Simulation summary

Task: estimate the optB86b-vdW on r2SCAN geometries result for In migration by the vacancy mechanism in V2AlC (space group P63/mmc) (on Al's site, paired with a vacancy of Al) (remark: not checked against measurements; activation energies built on it missed their lab check).
Answer: in-plane migration barrier, (001) plane 0.74 eV and energy of the highest solute–vacancy exchange transition state above the lowest-energy solute–vacancy pair 0.60 eV

Q: What does HSE06 on r2SCAN geometries give for an H atom (neighbours Ga at 1.56 Å (which has 3 O); nearest O at 2.53 and 2.61 Å) at an O vacancy holding one H (charge +1; as H on metal; the missing O was bonded to 2 Ga and 1 Zn; nearest metals Ga at 1.8 Å, Ga at 2.2 Å, Zn at 2.4 Å, Ga at 2.9 Å and Ga at 3.1 Å) in amorphous Ga-Zn oxide (Ga:Zn = 5:1) (remark: such values missed their lab check, which had only other elements; a learned potential made the glass)?
A: The ²H NMR quadrupolar coupling parameter C_Q is 0.087 MHz and the η (EFG) is 0.03.

Task: estimate the r2SCAN meta-GGA result for H in an interstitial position complexed with Y on the Hf site in o-HfO2 (space group #29) (charge 0, C1 symmetry, local vibrational mode: the highest of 2, mainly a stretch of O-H).
Answer: harmonic frequency ω 3588 cm^-1, harmonic frequency with the defect's H replaced by D 2609 cm^-1 and harmonic vibrational frequency with ¹⁸O substituted for ¹⁶O at an O site 0.97 Å from the defect H atom 3577 cm^-1

Q: What does HISS + one-dimensional multiphonon theory with HSE06 coupling give for a native C interstitial complexed with Mg on the Si site in 4H-SiC (at the k site of the Si sublattice, magnetization 0 μB (charge state +2) and 1 μB (charge state +1), metastable geometry in charge state +2) (remark: it has rearranged away from the named sites; the same atoms are lower as another defect; such values missed their lab check badly, and real capture can be far faster)?
A: The hole trapping cross-section at 300 K, direct multiphonon mechanism, trap charge +1 before capture is 2.7e-17 cm².